ordered Ga0.25Al0.75P0.75Sb0.25 in Cm, -1% uniaxial strain along [010] by LDA → volume 21.7 A^3/atom
Sr4GeSeI2 in P2/m by PBEsol → bulk modulus B 25 GPa
ordered Hg0.5Zn0.5S0.5Te0.5 in I2_12_12_1, -0.75% uniaxial strain along [001] by Stillinger-Weber (force field) → ΔE vs. the undeformed cell 0.221 meV/atom, axial stress under uniaxial loading (tensile positive) -0.361 GPa
ordered In0.5Al1.5NAs in P3m1, +1% biaxial strain in the (11-20) plane, other dimensions held by PBEsol → average nearest-neighbor distance ⟨dNN⟩ 2.171 Å, minimum first-shell coordination distance d_min of N 1.888 Å, longest N–neighbour distance in the first coordination sphere 2.192 Å
Ga2S5 in C2/m by HSE06+D3(BJ) → bulk modulus B 27 GPa
Ti2Tl2O7 in C2/m by N12 → calculated bandgap energy 1.94 eV
yttrium pyrogermanate (Y2Ge2O7) in C2/m by evGW0@r²SCAN → calculated bandgap energy 6.76 eV
AlIn5As6 in P3m1 by r²SCAN+SOC → volume 27.5 A^3/atom
NaNCO in R3m, at 5 GPa by r2SCAN → relative change in volume ΔV/V0 -12.13 %
omega-titanium, +1.5% uniaxial strain along [0001], other dimensions held by HSEsol → average DOS within approximately ±0.2 eV of the Fermi level 0.483 states/eV per atom, ⟨vF⟩ 2.330 10⁵ m/s, ΔE vs. the undeformed cell 3.869 meV/atom, axial stress under uniaxial loading (tensile positive) 4.543 GPa
CdAlPSe in R3m by AFQMC → cohesion energy 3.404 eV per atom
AuGa in P63/mmc by PBEsol (remark: doubtful) → D_calc 12.05 g/cc
Ag2Pt3CoSc2 in Fmmm by r²SCAN+rVV10 → E_f -0.63 eV per atom
NbScSr2O6 in Fm-3m by N12 (remark: without LO-TO splitting) → maximum zone-center phonon frequency (no LO-TO splitting) 856 cm^-1
ordered ZnS0.5Se0.25Te0.25 in Cm by r2SCAN → volume 22.5 A^3/atom
scandium arsenate (ScAsO4) in I4_1/a by Hartree-Fock → shear modulus (VRH average) 89.74 GPa, aggregate Young's modulus Y (VRH) 230.9 GPa, C11 368.5 GPa, C12 150.4 GPa, C13 106.7 GPa, C33 224.7 GPa